Simulation summary

Within GFN1-xTB (tight binding), Ga<sub>6</sub>AlSb<sub>2</sub>As<sub>5</sub> [Cm, #8] is found to have a bulk modulus of 57 GPa.